First-principles data

Q: What does PBEsol+D3 give for Ga3Al3P2Sb4 (P3m1) (ε = +1.5% along [11-20], all other strain components zero)?
A: The calculated band gap is 0.00 eV.

Q: What does LDA give for Mg2Hg4Te3Se3 (P1)?
A: The calculated band gap is 0.00 eV.

Task: estimate the HSE06 result for Al3NP2 (P3m1) (at 5 GPa).
Answer: calculated band gap 0.96 eV

Q: What does PBEsol give for pyrochlore Lu2Ti2O7 (Fd-3m) (at 1.5 GPa)?
A: The calculated band gap is 2.58 eV.

Task: estimate the PBEsol result for Ge2Sn5Si (Cmm2) (ε_biax = -1.5% in the (001) plane).
Answer: calculated band gap 0.00 eV

Task: estimate the HISS result for Sc4InB2S (P-6m2).
Answer: calculated band gap 0.00 eV

Task: estimate the HISS result for Ti4AuSiC2 (P-6m2).
Answer: calculated band gap 0.00 eV

Q: What does r²SCAN+rVV10+SOC give for CaSnF6 (Fm-3m)?
A: The calculated band gap is 6.64 eV.

Q: What does DD-RSH-CAM give for Cs2CaI2Cl2 (I4/mmm)?
A: The calculated band gap is 6.78 eV.

Task: estimate the HSE06 result for Ta2Ni (I4/mmm).
Answer: calculated band gap 0.00 eV
In experiments on Ta2Ni (C16, I4/mcm), the band gap is 0 eV (a metal, no gap).

Q: What does HSE03 give for Zr4SbC2As (P-6m2)?
A: The calculated band gap is 0.00 eV.

Q: What does DD-RSH-CAM give for B4P3N (Imm2) (+2% biaxial strain in the (010) plane)?
A: The calculated band gap is 0.92 eV.